DFT results

gas-phase ion-pair formation e⁻ + AlMe2 → AlMe⁺ + CH3⁻ + e⁻ / PBE0-D3(BJ)//ωB97X-D3(BJ) (remark: not checked against measurements) / 0 K thermochemical threshold energy: 9.70 eV